First-principles data

Hf1 O4 Ta1 [No. 109], on the lattice of HfVO4
functional: PET-OMat-S (machine-learned potential)
remark: without LO-TO splitting
top optical phonon: 763 cm-1

Co2 Li1 Si1 [No. 225]
functional: DFT (r2SCAN)
remark: without LO-TO splitting
top optical phonon: 554 cm-1

Ba1 Mg2 N2 [No. 164]
functional: DFT (r2SCAN)
remark: without LO-TO splitting
top optical phonon: 501 cm-1

C1 Fe1 Y2 Zn1 [No. 123]
functional: DFT (r2SCAN)
remark: without LO-TO splitting
top optical phonon: 718 cm-1

KCu3Se2 [P-3m1]
functional: PET-OMAD-S (machine-learned potential)
remark: without LO-TO splitting
top optical phonon: 341 cm-1

orthorhombic Cu2GeSe3 [Imm2], +0.5% biaxial strain in the (001) plane
functional: DFT (r2SCAN)
remark: without LO-TO splitting
top optical phonon: 267 cm-1

As1 Te1 [No. 139]
functional: DFT-PBEsol
remark: without LO-TO splitting
top optical phonon: 201 cm-1

Al3Ga2PAs4 [Imm2], at 2 GPa
functional: HSE12
remark: without LO-TO splitting
top optical phonon: 444 cm-1

Eu1 Ir2 Ti2 [No. 139]
functional: hybrid DFT (HSE06)
remark: without LO-TO splitting
top optical phonon: 285 cm-1

Cd1 Hg1 S1 Te1 [No. 25]
functional: PET-OMAD-S (machine-learned potential)
remark: without LO-TO splitting
top optical phonon: 239 cm-1

Hf1 Pt3 S8 [No. 164], +3% biaxial strain in the (0001) plane
functional: r2SCAN+D3(BJ)
remark: without LO-TO splitting
top optical phonon: 336 cm-1

ilmenite CdSnO3 [R-3], -1.2% biaxial strain in the (10-10) plane
functional: DFT-PBEsol
remark: without LO-TO splitting
top optical phonon: 606 cm-1

F6 La1 Rh1 [No. 148]
functional: DFT-PBEsol
remark: without LO-TO splitting
top optical phonon: 598 cm-1

NbAu5 [Cmmm], -2.4% uniaxial strain along [001]
functional: MACE-MPA-0 (machine-learned potential)
remark: doubtful: it relaxed to a cell whose proportions differ from the given one's by over 8%; without LO-TO splitting
top optical phonon: 147 cm-1

Hg2 Mg1 Te3 [No. 36]
functional: hybrid DFT (HSE06)
remark: without LO-TO splitting
top optical phonon: 246 cm-1

Ag1 Cu1 V3 [No. 107]
functional: PET-OMat-S (machine-learned potential)
remark: without LO-TO splitting
top optical phonon: 300 cm-1